DFT results

elementary step SiH₂Br* + * → SiHBr* + H* on C54-TiSi₂(111) with Si termination by rev-vdW-DF2 (remark: not checked against measurements) -> reaction energy for separately adsorbed reactants and products -0.21 eV
amorphous ternary oxide containing indium and gallium in a mole ratio of 1 to 2, O atom (bonded to 1 In and 2 Ga at 1.89 to 2.11 Å), undefected host, quenched structure no. 1 by r²SCAN with semicore states (remark: such values missed their lab check; a learned potential made the glass) -> ¹⁷O NMR quadrupolar coupling parameter C_Q 4.56 MHz
undercoordinated In with one dangling bond, two bonds to P and one to O near the interface of HfO₂-capped, In-terminated InP(001), 0.9 Å into the InP from interface 2, the lower cation-terminated (001) face of InP against HfO2, total charge 0, reaction: In• + H2 → In-H + H by r²SCAN+rVV10 + transition-state theory with a kT/h prefactor (remark: one path at one site in one model; the released atom ends up bonded, not free; not checked against measurements) -> base-10 logarithm of the zero-point-corrected forward rate in s⁻¹ at 125 °C -7.6, base-10 logarithm of the zero-point-corrected forward rate in s⁻¹ at 400 °C 1.0, decadic logarithm of the ZPVE-corrected rate constant of the reverse reaction in s⁻¹ at 125 °C 8.3, decadic logarithm of the ZPVE-corrected rate constant of the reverse reaction in s⁻¹ at 400 °C 10.4
a-HfF₄, ligand transfer F* + AlCl(CH3)2 → Cl* + AlF(CH3)2, which hands Cl to a top Hf atom (originally bonded to 6 F), 1.39 nm^2 surface supercell by ωB97M-V//r²SCAN+rVV10 (remark: r2SCAN+rVV10 missed its lab check on barriers; a barrierless path may exist; a ligand has nearly transferred in the adsorbed state; a lower path may exist; much of the barrier may be the way back from a partly reacted state; one site of one small amorphous model) -> Ea from the adsorbed state 0.97 eV, highest overall barrier between any state and a later state, with the desorption step counted 1.78 eV
the gas-phase ion-pair formation e⁻ + AlH(SMe) → Al(SMe)⁺ + H⁻ + e⁻ by r²SCAN-D4//ωB97X-D3(BJ) (remark: not checked against measurements) -> thermochemical threshold Eth(0 K) 9.37 eV
solid In(C9H11F6N2O)(Me)2 (C9H11F6N2O has SMILES CN(C)CCN=C(C=C([O-])C(F)(F)F)C(F)(F)F), molecular crystal, space group P21/c, 4 formula units per primitive cell, an ordered model of a disordered crystal by r²SCAN-D4//rev-vdW-DF2 (remark: the same calculation in rev-vdW-DF2 missed its lab check on differences between like compounds) -> E_sub (no ZPE or thermal corrections) 105.1 kJ/mol, molar enthalpy of sublimation at T = 298 K 99.2 kJ/mol, D4 dispersion contribution to the static sublimation energy 58.5 kJ/mol
OCH(O)NCHO(ads) → NCHO(ads) + HCOO(ads) on Cu(111) by RPBE//rev-vdW-DF2 -> activation energy from the adsorbed reactant 0.40 eV
monoclinic HfO₂ (No. 14), interstitial fluorine, spin-polarized, total moment 1 μB at charge state 0 and 0 μB at charge state -1, not the lowest-energy structure but a metastable one at charge state 0 by DFT-HSE06 (remark: the host also self-traps holes; from an extrapolated curve; such barriers missed their lab check, and real ones can be far lower) -> classical hole capture barrier at charge -1 from the configuration coordinate diagram 0.01 eV, hole capture barrier from Marcus theory (initial charge state -1) 0.02 eV
PtSi (No. 62), (101) facet, outer planes as cut: Si/Si/Si/Pt at depths of 0.0/0.8/1.5/1.6 Å, axes: 5.7 × 3.6 × 6.0 Å by optB88-vdW//rev-vdW-DF2 (remark: not checked against measurements) -> surface formation energy (at mid-range chemical potentials) 1.57 J/m^2
pristine TiN(100), reaction [C4H9O3P]H* + Ru(EtCp)2 → [C4H9O3P]Ru(EtCp)* + EtCpH (Ru(EtCp)2 = bis(ethylcyclopentadienyl)ruthenium) at a full inhibitor layer of butylphosphonic acid (bound by BuPO3H2 → PC4H10O3* + ½ H2; 5.6 per nm²), less one molecule per cell,, in-plane cell area 1.78 nm², pressure of the gas 10 Pa by transition-state theory on rev-vdW-DF2//r²SCAN+rVV10 (remark: not checked against measurements; from a constrained structure, not a true saddle; the final products' energy is unknown; with estimated vibrations) -> log10 of net reaction events per site per second at 150 °C, disregarding competing reactions -75.4, log10 of net reaction events per site per second at 250 °C, disregarding competing reactions -61.2, log10 of net reaction events per site per second at 350 °C, disregarding competing reactions -51.5
InGaZnO₄ (amorphous, quench rate = 270 K/ps), O atom (bonded to 1 In and 2 Ga; 3.98 Å from the defect) at an O vacancy holding two H (charge +2; as one H on metal and a hydroxyl; the missing O was bonded to 2 In and 2 Ga; nearest metals Ga at 1.8 Å, In at 2.0 Å, Ga at 2.4 Å, In at 2.6 Å and In at 3.7 Å) by DFT-r2SCAN (remark: such values missed their lab check; a learned potential made the glass) -> ¹⁷O NMR quadrupolar coupling parameter C_Q 5.58 MHz, η (EFG) 0.24
reaction W(CH3NCH2)(N(CH3)2)* → W(N(CH3)2)* + CH3NCH2* on Si-terminated tetragonal WSi2(112) by optB88-vdW//rev-vdW-DF2 (remark: the same calculation in rev-vdW-DF2 missed its lab check; a much lower path may exist; an earlier saddle may be higher) -> activation energy from the adsorbed reactant 1.16 eV
the gas-phase ion-pair formation e⁻ + InMe(NHtBu) → In(NHtBu)⁺ + CH3⁻ + e⁻ by PBE0-D3(BJ)//ωB97X-D3(BJ) (remark: not checked against measurements) -> thermochemical threshold Eth(0 K) 7.90 eV
monoclinic ZrO₂, aluminum on the zirconium site, overall spin moment 1 μB when the defect charge is 0, 0 μB when it is -1 by DD-r²SCAN (remark: the same atoms are lower as another defect; from an extrapolated curve; such values missed their lab check) -> ΔE_rel at q = 0, initial geometry q = -1 1.36 eV, HR factor, q = 0, starting at the q = -1 geometry 34
CH2C(C)C(CH2)O adsorbed on Ru(10-11) by r²SCAN+rVV10//rev-vdW-DF2 (remark: the same calculation in rev-vdW-DF2 missed its lab check) -> ΔE_form with CH₄, H₂O and H₂ gases as the energy reference 4.34 eV
otherwise clean Si(001)-2×1, with one Ge atom just under the site, reaction PH2* → PH* + H* (decomposition of an adsorbed fragment; the group's H moves to a surface Si atom that is two bonds from its site, and its P atom bonds to a surface Si atom that is bonded to its site) at the two atoms of one dimer (Si-PH2 and Si-H), 2.36 nm² cell by rev-vdW-DF2//r²SCAN+rVV10 (remark: r2SCAN+rVV10 missed its lab check on barriers; a bare dimer is flat rather than buckled in some state) -> activation energy barrier (Ea) 0.94 eV, reverse barrier height Eb,rev 0.83 eV